Calculated properties

Calculations on Zr2N (I41/amd) (+1.5% biaxial strain in the (001) plane) with WC yield a density of states within about 0.2 eV of the Fermi level of 0.458 states/eV per atom.

Calculations on BaRuNiO6 (P312) with MACE-MPA-0 (machine-learned potential) yield a lowest optical phonon at the zone centre (negative if imaginary) of -81.95 cm⁻¹.

Calculations on MoN2 (P-6m2) (at 4 GPa) with r²SCAN yield a volume of 9.4 Å³ per atom.

With SCAN, we obtain for AlNbO₄ (I4₁md) (remark: doubtful: it includes the strain energy of another functional's geometry) an energy relative to the C2/m structure of 58.32 meV/atom.